aluminum nitride, Tc-on-Al substitution, charge +1, spin 1/2, about Cs symmetry, nucleus: Al with 4 N at 1.86 to 1.92 Å, 3.14 Å from the atom with the most spin, mean of 2 alike
functional: r2SCAN on HSE06 geometries
quadrupole coupling eQVzz/h of ²⁷Al: 5.12 MHz
net spin on the atom (in its Voronoi cell): 0.005 electrons

α-alumina [R-3c, no. 167], complex formed by a Zr-on-Al substitution and a Ge-on-Al substitution, charge -1, spin 1/2, about C3 symmetry, nucleus: Al with 6 O at 1.85 to 1.98 Å, 4.75 Å from the atom with the most spin, mean of 3 alike
functional: r2SCAN on HSE06 geometries
quadrupole coupling eQVzz/h of ²⁷Al: 2.19 MHz
net spin on the atom (in its Voronoi cell): 0.001 electrons